DFT results

Within harmonic transition-state theory on rev-vdW-DF2, the elementary step SiH2I2* → SiHI2* + H* on the Si-precovered (15.8 per nm²) Si-terminated PtSi(011) surface, axes b < a < c (in-plane cell area 1.58 nm²) (remark: this method missed its lab check on clean surfaces' barriers; the search may have missed a lower arrangement of the layer) is found to have a log10 kf(200 °C) in s⁻¹ of 8.3, a log10 kf(300 °C) in s⁻¹ of 9.0, a log10 kf(400 °C) in s⁻¹ of 9.6 and a reactive sticking coefficient at 300 °C (log10) of -2.6.

the reaction Rh(acac)(cod)* → Rh(cyclo[CH2CH2CHCHCH2CHCHCH])(acac)* + H* on Rh(111) precovered with 11.4 Al per nm² (1.57 nm² cell, acac: acetylacetonate, cod: 1,5-cyclooctadiene) was studied in harmonic transition-state theory on RPBE//rev-vdW-DF2 (remark: a bond is so stretched that an adsorbate may be little more than its pieces; the layer has a lower arrangement that the search missed; the search may have missed a lower arrangement of the layer; may be too fast, as any rise to the separated fragments isn't counted), where its log10 kf(200 °C) in s⁻¹ equals -2.5, its log10 kf(300 °C) in s⁻¹ equals 0.2 and its log10 kf(400 °C) in s⁻¹ equals 2.1.

Within harmonic transition-state theory on r²SCAN+rVV10//rev-vdW-DF2, the reaction Al(CH3)2(Cp)* → Al(CH3)(Cp)* + CH3* on Al/Cu-terminated θ-CuAl2(101) (remark: the same calculation in rev-vdW-DF2 missed its lab check on barriers) is found to have a log10 kf(200 °C) in s⁻¹ of 11.1, a log10 kf(300 °C) in s⁻¹ of 11.3, a log10 kf(400 °C) in s⁻¹ of 11.5, a log10 of the backward rate constant in site⁻¹ s⁻¹ at 300 °C and unit coverages of 8.6 and a reactive sticking coefficient at 300 °C (log10) of 0.0.

the reaction RuCp2* → Ru(cyclo[CCHCHCHCH])(Cp)* + H* on Al-terminated RuAl(100) precovered with 22.3 Ru per nm² (1.61 nm² cell) was studied in harmonic transition-state theory on optB88-vdW//rev-vdW-DF2 (remark: the same calculation in rev-vdW-DF2 missed its lab check on clean surfaces' barriers; an adsorbate's ring lies on the surface, and has nearly left its metal; it may split as it lands; the program warned about an electronic state; the search may have missed a lower arrangement of the layer; may be too fast, as any rise to the separated fragments isn't counted), where its log10 kf(200 °C) in s⁻¹ equals 3.1, its log10 kf(300 °C) in s⁻¹ equals 4.9 and its log10 kf(400 °C) in s⁻¹ equals 6.2.

the surface reaction SiHI2_ad → SiI2_ad + H_ad on Si-terminated Mo3Si(110) in the presence of 4.4 coadsorbed Cl per nm² (in-plane cell area 1.35 nm²) was studied in harmonic transition-state theory on r²SCAN+rVV10//rev-vdW-DF2 (remark: the same calculation in rev-vdW-DF2 missed its lab check on clean surfaces' barriers; the layer rearranges into a higher form than its reference, and a lower one may exist), where its log10 kf(200 °C) in s⁻¹ equals 10.8, its log10 kf(300 °C) in s⁻¹ equals 11.3 and its log10 kf(400 °C) in s⁻¹ equals 11.6.

Within harmonic transition-state theory on optB88-vdW//rev-vdW-DF2, the surface step Ir(CH2CHCH2)(CO)3* + O* → Ir(CO)3* + CH2CH(CH2)O* on the (100) face of iridium (remark: the same calculation in rev-vdW-DF2 missed its lab check on barriers; no saddle was found on the path) is found to have a log10 of the forward rate constant in s⁻¹ at 200 °C, per site at unit coverages of -11.0, a log10 of the forward rate constant in s⁻¹ at 300 °C, per site at unit coverages of -6.5, a log10 of the forward rate constant in s⁻¹ at 400 °C, per site at unit coverages of -3.3 and a log10 of the backward rate constant in site⁻¹ s⁻¹ at 300 °C and unit coverages of -7.9.

Within harmonic transition-state theory on r²SCAN+rVV10//rev-vdW-DF2, the reaction Pt(Cp)* → Pt(cyclo[CCHCHCHCH])* + H* on Pt(111) (remark: the same calculation in rev-vdW-DF2 missed its lab check on barriers; the barrier may be too low, as DFT didn't follow the whole path) is found to have a log10 kf(200 °C) in s⁻¹ of 8.3, a log10 kf(300 °C) in s⁻¹ of 8.9 and a log10 kf(400 °C) in s⁻¹ of 9.3.

the reaction AlClI2* → AlI2* + Cl* on Al/Cu-terminated η2-CuAl(001) (axes b < c < a) was studied in harmonic transition-state theory on r²SCAN+rVV10//rev-vdW-DF2 (remark: the same calculation in rev-vdW-DF2 missed its lab check on barriers), where its log10 kf(200 °C) in s⁻¹ equals 7.8, its log10 kf(300 °C) in s⁻¹ equals 8.7, its log10 kf(400 °C) in s⁻¹ equals 9.3, its log10 of the backward rate constant in site⁻¹ s⁻¹ at 300 °C and unit coverages equals 9.3 and its reactive sticking coefficient at 300 °C (log10) equals 0.0.

Within harmonic transition-state theory on r²SCAN+rVV10//rev-vdW-DF2, Al(C2H5)F2* → AlF2* + C2H5* on Al-terminated Ni2Al3(10-11) (remark: the same calculation in rev-vdW-DF2 missed its lab check on barriers) is found to have a log10 kf(200 °C) in s⁻¹ of 6.5, a log10 kf(300 °C) in s⁻¹ of 7.6, a log10 kf(400 °C) in s⁻¹ of 8.3, a log10 of the backward rate constant in site⁻¹ s⁻¹ at 300 °C and unit coverages of 10.1 and a reactive sticking coefficient at 300 °C (log10) of 0.0.

Within harmonic transition-state theory on RPBE//rev-vdW-DF2, the reaction Ni(cyclo[CCHCHCHCH])(Cp)* → Ni(Cp)* + cyclo[CCHCHCHCH]* on Ni-terminated δ-Ni2Si(100) (axes b < a < c) (remark: an adsorbate's ring lies on the surface, and has nearly left its metal) is found to have a log10 kf(200 °C) in s⁻¹ of 7.5, a log10 kf(300 °C) in s⁻¹ of 8.4 and a log10 kf(400 °C) in s⁻¹ of 9.1.

the reaction Ti(N(CH3)2)3(Cp)* → Ti(cyclo[CCHCHCHCH])(N(CH3)2)3* + H* on Si-terminated C54-TiSi2(111) precovered with 3.3 N(CH3)2 per nm² (1.82 nm² cell) was studied in harmonic transition-state theory on r²SCAN+rVV10//rev-vdW-DF2 (remark: the same calculation in rev-vdW-DF2 missed its lab check on clean surfaces' barriers; the barrier may be far too high, as the top wasn't joined to the reactant; no saddle, as the path falls straight to the products; may be too fast, as any rise to the separated fragments isn't counted), where its log10 kf(200 °C) in s⁻¹ equals -7.9, its log10 kf(300 °C) in s⁻¹ equals -4.4, its log10 kf(400 °C) in s⁻¹ equals -1.9 and its log10 γ (reaction probability per gas-phase collision with the surface, no blocking by the layer, 300 °C) equals -16.6.

Within harmonic transition-state theory on optB88-vdW//rev-vdW-DF2, Si2H6* → SiH3SiH2* + H* on Si-terminated CoSi2(111) with 2.7 Cp nm⁻² preadsorbed (in-plane cell area 1.49 nm²) (remark: the same calculation in rev-vdW-DF2 missed its lab check on clean surfaces' barriers; the barrier may be far too high, as the path may not begin at the reactant's lowest pose; the layer rearranges into a higher form than its reference, and a lower one may exist; the search may have missed a lower arrangement of the layer; DFT didn't follow the whole path) is found to have a log10 kf(200 °C) in s⁻¹ of 8.4, a log10 kf(300 °C) in s⁻¹ of 9.0, a log10 kf(400 °C) in s⁻¹ of 9.4 and a log10 γ (reaction probability per gas-phase collision with the surface, no blocking by the layer, 300 °C) of -2.2.